First-principles data

hexagonal PtRhLi$_{2}$ [P-6m2] by r2SCAN+rVV10 -> largest plasma energy ħω_p along any direction 8.46 eV, plasma frequency anisotropy (ω$_{p}$,max − ω$_{p}$,min) 7.33 eV
monoclinic Th$_{3}$C$_{5}$ [C2] by r2SCAN+rVV10 -> largest plasma energy ħω_p along any direction 5.29 eV, plasma frequency anisotropy (ω$_{p}$,max − ω$_{p}$,min) 2.46 eV
SrCaCu4Ga2 [R-3m] by r2SCAN+rVV10 -> largest plasma energy ħω_p along any direction 6.90 eV, plasma frequency anisotropy (ω$_{p}$,max − ω$_{p}$,min) 4.28 eV
KRu2As2 [I4/mmm] by r2SCAN+rVV10 -> largest plasma energy ħω_p along any direction 4.14 eV, plasma frequency anisotropy (ω$_{p}$,max − ω$_{p}$,min) 1.98 eV
hexagonal PtIrLi$_{2}$ [P-6m2] by r2SCAN+rVV10 -> largest plasma energy ħω_p along any direction 8.45 eV, plasma frequency anisotropy (ω$_{p}$,max − ω$_{p}$,min) 7.43 eV
hexagonal SnZnK [P6$_{3}$/mmc] by r2SCAN+rVV10 -> largest plasma energy ħω_p along any direction 4.68 eV, plasma frequency anisotropy (ω$_{p}$,max − ω$_{p}$,min) 2.79 eV
monoclinic Al$_{4}$Li$_{9}$ [C2/m] by r2SCAN+rVV10 -> largest plasma energy ħω_p along any direction 4.73 eV, plasma frequency anisotropy (ω$_{p}$,max − ω$_{p}$,min) 1.26 eV
hexagonal CoTa$_{3}$Hf$_{3}$Te$_{2}$ [P-62m] by r2SCAN+rVV10 -> largest plasma energy ħω_p along any direction 3.51 eV, plasma frequency anisotropy (ω$_{p}$,max − ω$_{p}$,min) 1.32 eV
tetragonal PdCa$_{2}$H$_{5}$ [I4mm] by r2SCAN+rVV10 -> largest plasma energy ħω_p along any direction 3.78 eV, plasma frequency anisotropy (ω$_{p}$,max − ω$_{p}$,min) 3.30 eV
orthorhombic InCa$_{2}$N [Cmcm] by r2SCAN+rVV10 -> largest plasma energy ħω_p along any direction 3.96 eV, plasma frequency anisotropy (ω$_{p}$,max − ω$_{p}$,min) 3.39 eV
BaCu6P2 [P4/mmm] by r2SCAN+rVV10 -> largest plasma energy ħω_p along any direction 4.84 eV, plasma frequency anisotropy (ω$_{p}$,max − ω$_{p}$,min) 1.13 eV
tetragonal La$_{2}$H$_{5}$ [P4/mmm] by r2SCAN+rVV10 -> largest plasma energy ħω_p along any direction 2.87 eV, plasma frequency anisotropy (ω$_{p}$,max − ω$_{p}$,min) 1.33 eV
orthorhombic Ta$_{2}$InS$_{4}$ [Pmm2] by r2SCAN+rVV10 -> largest plasma energy ħω_p along any direction 3.01 eV, plasma frequency anisotropy (ω$_{p}$,max − ω$_{p}$,min) 2.15 eV
hexagonal CoZr$_{3}$Hf$_{3}$Te$_{2}$ [P-62m] by r2SCAN+rVV10 -> largest plasma energy ħω_p along any direction 5.22 eV, plasma frequency anisotropy (ω$_{p}$,max − ω$_{p}$,min) 3.65 eV
tetragonal Cd$_{5}$Au$_{2}$Ti$_{2}$ [I4/mmm] by r2SCAN+rVV10 -> largest plasma energy ħω_p along any direction 5.90 eV, plasma frequency anisotropy (ω$_{p}$,max − ω$_{p}$,min) 2.85 eV
rhombohedral Mo$_{6}$AgS$_{8}$ [R-3] by r2SCAN+rVV10 -> largest plasma energy ħω_p along any direction 1.96 eV, plasma frequency anisotropy (ω$_{p}$,max − ω$_{p}$,min) 0.35 eV
orthorhombic AuCa [Cmcm] by r2SCAN+rVV10 -> largest plasma energy ħω_p along any direction 6.07 eV, plasma frequency anisotropy (ω$_{p}$,max − ω$_{p}$,min) 2.02 eV
AgTe2 [P-3m1] by r2SCAN+rVV10 -> largest plasma energy ħω_p along any direction 7.80 eV, mean in-plane plasma energy ħω_p 6.50 eV
PrPt [Pnma] by r2SCAN+rVV10 -> largest plasma energy ħω_p along any direction 4.11 eV, plasma frequency anisotropy (ω$_{p}$,max − ω$_{p}$,min) 1.16 eV
Nb2Te [P4/nmm] by r2SCAN+rVV10 -> largest plasma energy ħω_p along any direction 2.79 eV, plasma frequency anisotropy (ω$_{p}$,max − ω$_{p}$,min) 1.01 eV
rhombohedral Ti$_{6}$C$_{3}$O$_{4}$ [R-3m] by r2SCAN+rVV10 -> largest plasma energy ħω_p along any direction 4.58 eV, plasma frequency anisotropy (ω$_{p}$,max − ω$_{p}$,min) 4.12 eV
CaAu4Cd2 [I4/mmm] by r2SCAN+rVV10 -> largest plasma energy ħω_p along any direction 5.56 eV, plasma frequency anisotropy (ω$_{p}$,max − ω$_{p}$,min) 0.49 eV
orthorhombic PtIr$_{2}$NdB$_{2}$ [Cmmm] by r2SCAN+rVV10 -> largest plasma energy ħω_p along any direction 7.21 eV, plasma frequency anisotropy (ω$_{p}$,max − ω$_{p}$,min) 3.89 eV
tetragonal AuPtLi$_{2}$ [I4/mmm] by r2SCAN+rVV10 -> largest plasma energy ħω_p along any direction 8.51 eV, plasma frequency anisotropy (ω$_{p}$,max − ω$_{p}$,min) 4.02 eV